Within r²SCAN+rVV10 shifted to the HSE06 gap, SiPBr in Pmn2<sub>1</sub> is found to have a refractive index at 589 nm for light polarized along a of 2.64, a RI at 589 nm (along b) of 2.49 and a RI at 589 nm (along c) of 2.58.
Within r²SCAN+U shifted to the HSE06 gap, alluaudite Na<sub>2</sub>Fe<sub>3</sub>(PO<sub>4</sub>)<sub>3</sub> is found to have a RI at 589 nm (vibration direction 13° from b) of 1.48, a refractive index (589 nm, 22° from c) of 1.55 and a refractive index at 589 nm in a direction 41° from the a axis of 1.78.
NaPb<sub>2</sub>ScCl<sub>8</sub> in P2/m was studied in r²SCAN+rVV10 shifted to the HSE06 gap, where its refractive index (589 nm, 33° from c) equals 1.95, its refractive index at 589 nm in a direction 33° from the a axis equals 1.96 and its RI at 589 nm (along b) equals 1.96.
Within r²SCAN+rVV10 shifted to the HSE06 gap, (H<sub>3</sub>O)(H<sub>2</sub>)Cl·2H<sub>2</sub>O in Cc is found to have a refractive index (589 nm, 3° from c) of 1.45, a RI at 589 nm (along b) of 1.48 and a refractive index n for 589 nm light polarised nearly normal to the b–c plane of 1.49.
Within r²SCAN shifted to the HSE06 gap, Ca2ZnP2 in Cmc21 is found to have a refractive index at 589 nm for light polarized along a of 3.29, a RI at 589 nm (along b) of 3.36 and a RI at 589 nm (along c) of 3.35.
Within r²SCAN shifted to the HSE06 gap, K<sub>2</sub>BaRhO<sub>4</sub> in I-4m2 is found to have an ordinary index n<sub>o</sub> at 589 nm (E ⊥ c) of 2.41 and a RI at 589 nm (along c) of 1.86.
Within r²SCAN shifted to the HSE06 gap with spin–orbit coupling, PbZn(SO4)2 in R-3 is found to have an ordinary index n<sub>o</sub> at 589 nm (E ⊥ c) of 1.87 and a RI at 589 nm (along c) of 1.84.
KCu2HfBr8 in P-1 was studied in r²SCAN+rVV10 shifted to the HSE06 gap, where its RI at 589 nm (vibration direction 27° from b) equals 1.50, its refractive index at 589 nm in a direction 53° from the a axis equals 1.94 and its refractive index at 589 nm in a direction 38° from the a axis equals 2.09.
Co<sub>2</sub>ScSbO<sub>6</sub> in R3 was studied in r²SCAN+U shifted to the HSE06 gap, where its ordinary index n<sub>o</sub> at 589 nm (E ⊥ c) equals 2.08 and its RI at 589 nm (along c) equals 2.03.
Within r²SCAN shifted to the HSE06 gap, LiRu3O8 in P21/c is found to have a RI at 589 nm (along b) of 4.89, a refractive index at 589 nm in a direction 37° from the a axis of 4.64 and a refractive index (589 nm, 31° from c) of 5.32.
RbGa<sub>3</sub>S<sub>5</sub> in P2<sub>1</sub>/c was studied in r²SCAN+rVV10 shifted to the HSE06 gap, where its refractive index (589 nm, 24° from c) equals 2.22, its RI at 589 nm (along b) equals 2.23 and its refractive index at 589 nm in a direction 36° from the a axis equals 2.26.
CaGeO3 in C2/c was studied in r²SCAN shifted to the HSE06 gap, where its refractive index (589 nm, 39° from c) equals 1.75, its RI at 589 nm (along b) equals 1.76 and its refractive index at 589 nm in a direction 51° from the a axis equals 1.78.
Rb<sub>2</sub>CdBr<sub>2</sub>Cl<sub>2</sub> in I4/mmm was studied in r²SCAN+rVV10 shifted to the HSE06 gap, where its ordinary index n<sub>o</sub> at 589 nm (E ⊥ c) equals 1.74 and its RI at 589 nm (along c) equals 1.78.
Within r²SCAN shifted to the HSE06 gap, BaY<sub>6</sub>Si<sub>3</sub>B<sub>6</sub>O<sub>24</sub>F<sub>2</sub> in P3m1 is found to have an ordinary index n<sub>o</sub> at 589 nm (E ⊥ c) of 1.77 and a RI at 589 nm (along c) of 1.75.
Within r²SCAN+rVV10 shifted to the HSE06 gap, In5Cl4F3 in C2/m is found to have a RI at 589 nm (along b) of 2.22, a refractive index (589 nm, 52° from c) of 2.25 and a refractive index at 589 nm in a direction 11° from the a axis of 2.36.
GaV2O5 in C2/c was studied in r²SCAN+U shifted to the HSE06 gap, where its principal refractive index at 589 nm (axis nearly normal to the ab plane) equals 2.17, its RI at 589 nm (along b) equals 3.44 and its refractive index at 589 nm in a direction 5° from the a axis equals 3.60.
C<sub>11</sub>H<sub>11</sub>F<sub>5</sub>O<sub>3</sub>S in P-1 was studied in r²SCAN+rVV10 shifted to the HSE06 gap, where its refractive index (589 nm, 40° from c) equals 1.51, its refractive index at 589 nm in a direction 43° from the a axis equals 1.74 and its refractive index at 589 nm in a direction 47° from the a axis equals 2.30.
CaMn2Bi2 in P-3m1 was studied in r²SCAN+rVV10 shifted to the HSE06 gap, where its ordinary index n<sub>o</sub> at 589 nm (E ⊥ c) equals 3.84 and its RI at 589 nm (along c) equals 4.71.
TlGeS<sub>2</sub> in Pnma was studied in r²SCAN+rVV10 shifted to the HSE06 gap, where its refractive index at 589 nm for light polarized along a equals 3.02, its RI at 589 nm (along b) equals 2.87 and its RI at 589 nm (along c) equals 3.12.
Within r²SCAN+U shifted to the HSE06 gap, NaUI4Cl2 in C2 is found to have a RI at 589 nm (along b) of 2.49, a refractive index at 589 nm for light polarized along a of 2.58 and a RI (λ = 589 nm, ⊥ ab plane) of 2.66.
Rb<sub>2</sub>GeS<sub>3</sub> in C2/m was studied in r²SCAN+rVV10 shifted to the HSE06 gap, where its RI at 589 nm (along b) equals 1.93, its refractive index at 589 nm in a direction 9° from the a axis equals 2.04 and its principal refractive index at 589 nm (axis nearly normal to the ab plane) equals 2.05.
Within r²SCAN+rVV10 shifted to the HSE06 gap, C<sub>9</sub>H<sub>12</sub>BrN<sub>3</sub>O<sub>4</sub>S in P-1 is found to have a refractive index at 589 nm in a direction 59° from the a axis of 1.58, a RI at 589 nm (vibration direction 23° from b) of 1.82 and a refractive index (589 nm, 30° from c) of 2.10.
Within r²SCAN+U shifted to the HSE06 gap, CoV(PO4)2 in P21/m is found to have a RI at 589 nm (along b) of 1.89, a refractive index at 589 nm in a direction 28° from the a axis of 1.99 and a refractive index (589 nm, 30° from c) of 2.21.
MnHP<sub>2</sub>O<sub>7</sub> in P2<sub>1</sub>/c was studied in r²SCAN+U shifted to the HSE06 gap, where its refractive index at 589 nm in a direction 34° from the a axis equals 1.67, its RI at 589 nm (along b) equals 1.72 and its refractive index (589 nm, 11° from c) equals 1.80.